{"compound": "NbTa₃Na₄O₁₂", "space_group": "Im3̄m", "method": "LDA", "remark": "doubtful", "mh* (harmonic average over directions) [mₑ]": 1.579}
{"compound": "BiSnSbTe₄", "space_group": "R3m", "system": "two-dimensional crystal, 1 layer", "method": "rev-vdW-DF2", "mh* (harmonic average over directions) [mₑ]": 0.176}
{"compound": "SnHf₂GeO₈", "space_group": "Pm", "method": "SCAN", "mh* (harmonic average over directions) [mₑ]": 2.721}
{"compound": "In₃AlSr₂S₈", "space_group": "Pm", "method": "PBE+D3(BJ)", "remark": "doubtful", "mh* (harmonic average over directions) [mₑ]": 0.972}
{"compound": "Sn₃ZrSe₈", "space_group": "P3̄m1", "system": "two-dimensional crystal, 1 layer", "method": "LAK", "mh* (harmonic average over directions) [mₑ]": 0.498}
{"compound": "LaAsI₆", "space_group": "R3", "method": "LDA", "mh* (harmonic average over directions) [mₑ]": 1.808, "arithmetic mean of the Voigt and Reuss shear moduli [GPa]": 6.08, "isotropic Young's modulus in the Voigt–Reuss–Hill (VRH) scheme [GPa]": 15.76, "frequency of the highest optical mode at Γ in the computed cell [cm⁻¹]": 180.3, "Poisson's ratio νH in the Hill approximation": 0.297}
{"compound": "Zn3CdS2SeTe", "space_group": "Cm", "method": "r²SCAN", "mh* (harmonic average over directions) [mₑ]": 0.333, "enthalpy of mixing ΔH_mix from the Pm end members Cd₄S₂SeTe and Zn₄S₂SeTe [meV per atom]": 17.60}
{"compound": "InScN₂", "space_group": "R3m", "method": "r²SCAN", "mh* (harmonic average over directions) [mₑ]": 0.925}
{"compound": "Sn₃SSe₅", "space_group": "P31m", "method": "r2SCAN+D3(BJ)", "mh* (harmonic average over directions) [mₑ]": 1.087}
{"compound": "Ag₂K₂SiGeO₆", "space_group": "C2", "method": "PBEsol", "mh* (harmonic average over directions) [mₑ]": 1.101, "frequency of the highest optical mode at Γ in the computed cell [cm⁻¹]": 956.5}
{"compound": "Al₄GaAs₄Sb", "space_group": "R3m", "method": "PBE", "mh* (harmonic average over directions) [mₑ]": 0.195}
{"compound": "NbTaLiKO₆", "space_group": "R3", "method": "PBE", "mh* (harmonic average over directions) [mₑ]": 1.758}
{"compound": "ZnCd3Se4O12", "space_group": "P-1", "method": "LDA", "mh* (harmonic average over directions) [mₑ]": 1.924, "enthalpy of mixing ΔH_mix from the Pnma end members CdSeO₃ and ZnSeO₃ [meV per atom]": 6.820}
{"compound": "SnZrHf₂Si₄O₁₆", "space_group": "P4̄m2", "method": "PBEsol", "mh* (harmonic average over directions) [mₑ]": 2.286, "arithmetic mean of the Voigt and Reuss shear moduli [GPa]": 102.7, "isotropic Young's modulus in the Voigt–Reuss–Hill (VRH) scheme [GPa]": 267.0, "frequency of the highest optical mode at Γ in the computed cell [cm⁻¹]": 1048, "enthalpy of mixing ΔH_mix from the I4̄m2 end members HfSnSi₂O₈ and HfZrSi₂O₈ [meV per atom]": -0.047}
{"compound": "In₂ScGaO₆", "space_group": "R3", "method": "optB88-vdW", "mh* (harmonic average over directions) [mₑ]": 2.101, "enthalpy of mixing ΔH_mix from the R3 end members GaIn₃O₆ and GaSc₃O₆ [meV per atom]": 9.262}
{"compound": "W2S3Se", "space_group": "Cm", "system": "sheet, 2 layers", "method": "PBEsol", "mh* (harmonic average over directions) [mₑ]": 0.903}
{"compound": "SnPtS2Se2", "space_group": "Pm", "system": "sheet, 1 layer", "method": "GLLB-SC", "mh* (harmonic average over directions) [mₑ]": 0.441}
{"compound": "MgSbSe₃", "space_group": "R3̄", "method": "r2SCAN+D4", "mh* (harmonic average over directions) [mₑ]": 0.971}
{"compound": "ZrHfSr₂O₆", "space_group": "I4/m", "method": "PBEsol", "mh* (harmonic average over directions) [mₑ]": 2.279}
{"compound": "AuAsP₂Se₇", "space_group": "C2", "system": "two-dimensional crystal, 1 layer", "method": "PBE+D3(BJ)", "remark": "doubtful", "mh* (harmonic average over directions) [mₑ]": 0.617}
{"compound": "SiGe₅N₈", "space_group": "I4̄", "method": "PBEsol", "remark": "doubtful", "mh* (harmonic average over directions) [mₑ]": 1.488}
{"compound": "SnO", "space_group": "Pmn2₁", "system": "two-dimensional crystal, 1 layer", "method": "PBE+D3(BJ)", "mh* (harmonic average over directions) [mₑ]": 1.013}
{"compound": "WMoHf₂O₁₀", "space_group": "Cm", "method": "PBEsol", "mh* (harmonic average over directions) [mₑ]": 2.019, "enthalpy of mixing ΔH_mix from the Pm end members HfWO₅ and HfMoO₅ [meV per atom]": 1.241}
{"compound": "ZrHf₂S₃Se₃", "space_group": "Cm", "method": "PBE+D3(BJ)", "mh* (harmonic average over directions) [mₑ]": 0.356}
{"compound": "SnSiGe₄C₆", "space_group": "Cm", "method": "SCAN", "mh* (harmonic average over directions) [mₑ]": 0.380}
{"compound": "ZrHfPbBaO₆", "space_group": "Pmmm", "method": "PBEsol", "remark": "doubtful", "mh* (harmonic average over directions) [mₑ]": 1.599}
{"compound": "Pt₂PdCs₂Se₄", "space_group": "Fmmm", "method": "LDA", "mh* (harmonic average over directions) [mₑ]": 0.645, "enthalpy of mixing ΔH_mix from the Fmmm end members Cs₂Pd₃Se₄ and Cs₂Pt₃Se₄ [meV per atom]": -3.411}
{"compound": "Zn2SnSiN4", "space_group": "Pc", "method": "PBE", "mh* (harmonic average over directions) [mₑ]": 0.928}
{"compound": "TiNiCl₆", "space_group": "R3", "system": "two-dimensional crystal, 1 layer", "method": "PBE+D3(BJ)", "remark": "doubtful", "mh* (harmonic average over directions) [mₑ]": 3.829}
{"compound": "CdCN₂", "space_group": "C2/m", "method": "LDA", "remark": "doubtful", "mh* (harmonic average over directions) [mₑ]": 0.783}
{"compound": "LiAlS2", "space_group": "I-42d", "method": "PBE", "mh* (harmonic average over directions) [mₑ]": 0.706, "arithmetic mean of the Voigt and Reuss shear moduli [GPa]": 22.49, "isotropic Young's modulus in the Voigt–Reuss–Hill (VRH) scheme [GPa]": 58.12, "elastic stiffness c11 [GPa]": 67.72, "elastic stiffness c12 [GPa]": 29.72, "elastic stiffness c13 [GPa]": 40.60}
{"compound": "HfPtS4", "space_group": "P2/m", "method": "GLLB-SC", "mh* (harmonic average over directions) [mₑ]": 0.570}